Simulation summary

SrMg2PAs (space group P3m1)
functional: vdW-DF3-opt1
bulk modulus: 55 GPa

Na2LiPO4 (space group I-42m)
functional: DFT (PBEsol)
mean electron effective mass: 0.53 m_e

ordered HfTa0.5Nb0.5Ge (space group Immm)
functional: BEEF-vdW
formation energy: -0.56 eV/atom

ordered Ga0.5Al0.5As0.75Sb0.25 (space group Cmm2)
functional: DFT (PBEsol)
computed band gap: 0.38 eV